First-principles data

Compound & System & Method & Remark & Thermochemical threshold E$_{th}$(0 K) [eV] \\
\hline
gas-phase EI fragmentation C$_{2}$H$_{4}$ + e⁻ → [C$_{2}$H$_{3}$]⁺ + H + 2e⁻ & parent molecule: ethylene & r²SCAN-D4//ωB97X-D3(BJ) & - & 13.22 \\
the gas-phase dissociative electron attachment e⁻ + MoO2Cl(NH2) → MoOCl(NH2) + O⁻ & - & r²SCAN-D4//ωB97X-D3(BJ) & not checked against measurements; a ground state's spin is unsure & 5.28 \\
gas-phase dissociative electron attachment e⁻ + ZrCl2(OtBu) → ZrCl(OtBu)⁻ + Cl & - & B2GP-PLYP-D3(BJ)//ωB97X-D3(BJ) & not checked against measurements & 4.37 \\
the gas-phase dissociative electron attachment e⁻ + BCl3(PMe3) → BCl2(PMe3)⁻ + Cl & - & B2GP-PLYP-D3(BJ)//ωB97X-D3(BJ) & not checked against measurements & 4.46 \\